First-principles data

rev-vdW-DF2//r2SCAN+rVV10 run on bare W(110), reaction HfCp(NMe2)3 → C11H22HfN3* + H* (by C-H scission; HfCp(NMe2)3 = (cyclopentadienyl)tris(dimethylamido)hafnium) at a full inhibitor layer of 1-octanethiol (bound by OctSH → C8H17S* + ½ H2; 6.1 per nm²), less one molecule per cell,, 1.48 nm² cell (remark: not checked against measurements; from a constrained structure, not a true saddle) finished: transition-state energy (relative to the separated reactants) = 4.79 eV, activation barrier (from the adsorbed state) = 5.32 eV, shift of the transition-state energy by the inhibitor (inhibited less uninhibited surface, each at its best site) = 7.45 eV
rev-vdW-DF2//r2SCAN+rVV10 run on clean TiN(100), reaction [C6H5O]* + MoCl5 → Cl* + [C6H5O]MoCl4 at a full inhibitor layer of phenol (bound by phenol → C6H5O* + ½ H2; 5.6 per nm²), supercell area of 1.78 nm² (remark: not checked against measurements; from a constrained structure, not a true saddle) finished: transition-state energy (relative to the separated reactants) = 5.29 eV
optB88-vdW//r2SCAN+rVV10 run on clean ruthenium (0001) surface, reaction Ru(acac)3 → Ru(acac)2* + acac* (Ru(acac)3 = tris(acetylacetonato)ruthenium) at a full inhibitor layer of (dimethylamino)trimethylsilane (bound by SiMe3(NMe2) → SiC5H14N* + ½ H2; 1.9 per nm²), supercell area of 1.57 nm² (remark: not checked against measurements; from a constrained structure, not a true saddle; the inhibitors move aside, over an unknown barrier) finished: transition-state energy (relative to the separated reactants) = 2.84 eV, activation barrier (from the adsorbed state) = 4.05 eV, shift of the transition-state energy by the inhibitor (inhibited less uninhibited surface, each at its best site) = 5.75 eV
r2SCAN+rVV10 run on amorphous HfO2 with 6.7 OH/nm², reaction Hf(NEtMe)4 → HfC12H32N4(H)* (in which the surface's O-H bond parts, with what it took from the surface in brackets; Hf(NEtMe)4 = tetrakis(ethylmethylamido)hafnium) at a full inhibitor layer of bis(dimethylamino)dimethylsilane (bound by SiMe2(NMe2)2 + H* → SiC4H12N* + C2H7N; 1.7 per nm²), supercell area of 1.19 nm² (remark: not checked against measurements; one patch of a glass that a learned potential made) finished: transition-state energy (relative to the separated reactants) = -0.48 eV, shift of the transition-state energy by the inhibitor (inhibited less uninhibited surface, each at its best site) = 1.13 eV
r2SCAN+rVV10 run on bare Cu(111), reaction Ru(dmpd)2 → Ru(dmpd)* + dmpd* (Ru(dmpd)2 = bis(2,4-dimethylpentadienyl)ruthenium) at a full inhibitor layer of aniline (bound by aniline → C6H6N* + ½ H2; 5.4 per nm²), 1.48 nm² cell (remark: not checked against measurements; a surface atom is drawn up, over an unknown barrier; from a constrained structure, not a true saddle) finished: transition-state energy (relative to the separated reactants) = 3.04 eV, activation barrier (from the adsorbed state) = 3.56 eV, shift of the transition-state energy by the inhibitor (inhibited less uninhibited surface, each at its best site) = 2.75 eV
rev-vdW-DF2//r2SCAN+rVV10 run on methylated amorphous SiO2 with 2.8 × 10¹⁴ Si-CH3/cm² and 1.4 × 10¹⁴ OH/cm² (SiOCH model), reaction O-H* + Ru(acac)2(CO)2 → O-Ru(acac)(CO)2* + Hacac (Ru(acac)2(CO)2 = bis(acetylacetonato)dicarbonylruthenium) at a full inhibitor layer of (dimethylamino)trimethylsilane (bound by SiMe3(NMe2) + H* → SiC3H9* + C2H7N; 0.7 per nm²), supercell area of 1.45 nm² (remark: not checked against measurements; from a constrained structure, not a true saddle; one patch of a glass that a learned potential made; the slab may have a lower form; the top may be a constrained point on the way into the layer) finished: transition-state energy (relative to the separated reactants) = 0.86 eV, shift of the transition-state energy by the inhibitor (inhibited less uninhibited surface, each at its best site) = 0.48 eV